Computed values

1. heterophase boundary joining fcc Ir(111) to C40-structured NbSi2(0001), listed from the bottom up, matched at 3:1 surface cells, strained by up to 0.9%, close-packed rows parallel: PBEsol (remark: the same calculation in r2SCAN missed its lab check; an idealized interface) work of adhesion between lower iridium and upper NbSi2 5.40 J/m^2
2. fcc Cu(111) / bcc Mo(110) junction, listed from the bottom up, matched at 11:9 surface cells, strained by up to 1%, each crystal's close-packed rows turned from the last one's by 5°: PBEsol (remark: the same calculation in r2SCAN missed its lab check; an idealized interface) W_ad of the Cu/Mo interface with Cu below 3.84 J/m^2
3. fcc Cu(111)/NaCl-type TiN(001) (4 atomic layers)/fcc Cu(111) stack, listed from the bottom up, matched at 5:3:5 surface cells, strained by up to 2.3%, each crystal's close-packed rows turned from the last one's by 14° then 14°, the two leads twinned: r²SCAN (remark: this method missed its lab check; an idealized interface) W_ad between the TiN and the upper Cu 1.35 J/m^2
4. CsCl-type RhAl(110) / 4 atomic planes of bcc Ta(110) / CsCl-type RhAl(110) junction, listed from the bottom up, matched at 4:6:4 surface cells, strained by up to 2.7%, each crystal's close-packed rows turned from the last one's by 16° then 16°: RPBE (remark: the same calculation in r2SCAN missed its lab check; an idealized interface) interfacial work of adhesion between Ta and the overlying RhAl 3.42 J/m^2
5. Si-terminated fluorite CoSi2(111) / Si-terminated fluorite NiSi2(111) junction, listed from the bottom up, strained by up to 0.7%, close-packed rows parallel: PBEsol (remark: the same calculation in r2SCAN missed its lab check; an idealized interface) work of adhesion W_ad of the CoSi2 (lower)/NiSi2 (upper) interface 3.11 J/m^2
6. the Al-terminated θ-CuAl2(110) / 3 atomic planes of Ta-terminated rock-salt TaN(111) / Al-terminated θ-CuAl2(110) junction, listed from the bottom up, matched at 3:7:3 surface cells, strained by up to 2.1%, each crystal's close-packed rows turned from the last one's by 17° then 17°: RPBE (remark: the same calculation in r2SCAN missed its lab check; an idealized interface; a layer is distorted or partly rebuilt) work of adhesion at the upper TaN/CuAl2 interface 2.68 J/m^2
7. the hcp Ru(0001) / 3 atomic planes of Ta-terminated WC-type TaN(0001) / hcp Ru(0001) junction, listed from the bottom up, matched at 16:13:16 surface cells, strained by up to 1.4%, each crystal's close-packed rows turned from the last one's by 14° then 14°: r²SCAN (remark: this method missed its lab check; an idealized interface; a layer is distorted or partly rebuilt; a lower structure may exist) W_ad between the TaN and the upper Ru 5.76 J/m^2
8. contact between (111)-oriented fcc Ir and (010)-oriented MnP-type NiSi, listed from the bottom up, matched at 13:3 surface cells, strained by up to 2.6%, each crystal's close-packed rows turned from the last one's by 3°: r²SCAN (remark: this method missed its lab check; an idealized interface) work of adhesion between lower iridium and upper NiSi 4.27 J/m^2
9. hcp Ru(0001) / D513 Cu2Al3(11-20) junction, listed from the bottom up, matched at 11:2 surface cells, strained by up to 2%, each crystal's close-packed rows turned from the last one's by 1°: RPBE (remark: the same calculation in r2SCAN missed its lab check; an idealized interface) work of adhesion between lower ruthenium and upper Cu2Al3 3.19 J/m^2
10. Mo-terminated A15 Mo3Si(001) / 7 atomic planes of N-terminated rock-salt TiN(111) / Mo-terminated A15 Mo3Si(001) junction, listed from the bottom up, matched at 3:10:3 surface cells, strained by up to 3.9%, close-packed rows parallel: PBEsol (remark: the same calculation in r2SCAN missed its lab check; an idealized interface; a lower structure may exist) work of adhesion at the upper TiN/Mo3Si interface 4.43 J/m^2
11. CsCl-type NiAl(110) / 6 atomic planes of Ta-terminated anti-CdI2-type Ta2N(0001) / CsCl-type NiAl(110) junction, listed from the bottom up, matched at 8:11:8 surface cells, strained by up to 3.2%, each crystal's close-packed rows turned from the last one's by 8° then 8°: PBEsol (remark: the same calculation in r2SCAN missed its lab check; an idealized interface) work of adhesion at the upper Ta2N/NiAl interface 4.08 J/m^2
12. face-centred cubic Cu(111) contact with a 7-atomic-layer rocksalt-structure TaN(111) interlayer, Ta-terminated, listed from the bottom up, matched at 13:9:13 surface cells, strained by up to 1.5%, each crystal's close-packed rows turned from the last one's by 14° then 14°, the two leads aligned: RPBE (remark: the same calculation in r2SCAN missed its lab check; an idealized interface) Dupré work of adhesion W_A between TaN and the Cu beneath it 3.27 J/m^2, W_ad between the TaN and the upper Cu 3.26 J/m^2
13. bcc Mo(110) / D022 Al3V(112) junction, listed from the bottom up, matched at 11:3 surface cells, strained by up to 0.7%, each crystal's close-packed rows turned from the last one's by 18°: RPBE (remark: the same calculation in r2SCAN missed its lab check; an idealized interface) work of adhesion between lower molybdenum and upper Al3V 3.22 J/m^2
14. bcc Mo(110) / 4 atomic planes of hcp Ti(0001) / bcc W(110) junction, listed from the bottom up, matched at 15:14:15 surface cells, strained by up to 1.2%, close-packed rows parallel: PBEsol (remark: the same calculation in r2SCAN missed its lab check; an idealized interface) work of adhesion (between the lower Mo and the Ti) 5.12 J/m², W_ad (Ti/upper W) 5.39 J/m^2
15. N-terminated rock-salt TiN(111) / MnP-type NiSi(010) junction, listed from the bottom up, matched at 15:4 surface cells, strained by up to 3%, each crystal's close-packed rows turned from the last one's by 6°: RPBE (remark: the same calculation in r2SCAN missed its lab check; an idealized interface) work of adhesion W_ad of the TiN (lower)/NiSi (upper) interface 1.71 J/m^2
16. coincidence interface of RuAl(110) with Ta-terminated WC-type TaN(0001), matched at 6:10 surface cells, rotated by 24.7°, TaN strained by 1.6% and -0.5%: PBEsol (remark: the same calculation in r2SCAN missed its lab check; an idealized interface) W_ad 5.19 J/m^2
17. bcc W(110)/bcc Ta(110) (7 ML)/bcc W(110) trilayer, listed from the bottom up, strained by up to 2.7%, close-packed rows parallel: r²SCAN (remark: this method missed its lab check; an idealized interface) W_ad (Ta/upper W) 6.46 J/m^2
18. coincidence interface of Ir(111) with bcc Ta(110), matched at 6:5 surface cells, rotated by 19.5°, Ta strained by 0.8% and -1.3%: r2SCAN+rVV10 (remark: the same calculation in r2SCAN missed its lab check; an idealized interface) W_ad 6.43 J/m^2
19. structure with 4 atomic layers of rocksalt ZrN (001) sandwiched between hcp ruthenium (0001) leads, listed from the bottom up, matched at 5:3:5 surface cells, strained by up to 1.4%, each crystal's close-packed rows turned from the last one's by 14° then 14°: PBEsol (remark: the same calculation in r2SCAN missed its lab check; an idealized interface) W_ad between the ZrN and the upper Ru 2.44 J/m^2
20. the bcc Mo(110) / fcc Al(111) junction, listed from the bottom up, strained by up to 1.7%, each crystal's close-packed rows turned from the last one's by 12°: r²SCAN (remark: this method missed its lab check; an idealized interface) W_ad of the Mo/Al interface with Mo below 3.89 J/m^2
21. hcp Ru(0001) / Si-terminated fluorite CoSi2(111) junction, listed from the bottom up, matched at 13:7 surface cells, strained by up to 1%, each crystal's close-packed rows turned from the last one's by 5°: PBEsol (remark: the same calculation in r2SCAN missed its lab check; an idealized interface) work of adhesion between lower ruthenium and upper CoSi2 4.14 J/m^2
22. hcp Ru(0001) / Sc-terminated C15 Al2Sc(111) junction, listed from the bottom up, matched at 4:1 surface cells, strained by up to 0.6%, close-packed rows parallel: PBEsol (remark: the same calculation in r2SCAN missed its lab check; an idealized interface) work of adhesion between lower ruthenium and upper Al2Sc 4.28 J/m^2
23. junction between the tantalum-terminated (111) face of rock-salt TaN and the (111) face of face-centered cubic rhodium, listed from the bottom up, matched at 3:4 surface cells, strained by up to 0.1%, each crystal's close-packed rows turned from the last one's by 30°: RPBE (remark: the same calculation in r2SCAN missed its lab check; an idealized interface) work of adhesion between TaN (bottom) and Rh (top) 5.10 J/m^2
24. face-centred cubic Rh(111) contact with a 3-atomic-layer rocksalt-structure TiN(111) interlayer, N-terminated, listed from the bottom up, matched at 9:7:9 surface cells, strained by up to 1.2%, each crystal's close-packed rows turned from the last one's by 19° then 19°, the two leads aligned: RPBE (remark: the same calculation in r2SCAN missed its lab check; an idealized interface) W_ad between the TiN and the upper Rh 1.83 J/m^2